* monoclinic ordered W0.5Mo0.5O3 [P2_1/m]: rev-vdW-DF2 shortest W–neighbor distance in the first coordination shell 1.708 Å, longest W–neighbour distance in the first coordination sphere 2.033 Å
* monoclinic ordered W0.5Mo0.5S2 [Pm]: PBE+D3(BJ) shortest W–neighbor distance in the first coordination shell 2.386 Å, longest W–neighbour distance in the first coordination sphere 2.782 Å
* monoclinic VWSi4 [C2/m]: r²SCAN shortest W–neighbor distance in the first coordination shell 2.604 Å, longest W–neighbour distance in the first coordination sphere 2.613 Å
* monoclinic ZrWMo2Se2Te6 [Pm]: rev-vdW-DF2 shortest W–neighbor distance in the first coordination shell 2.574 Å, longest W–neighbour distance in the first coordination sphere 2.794 Å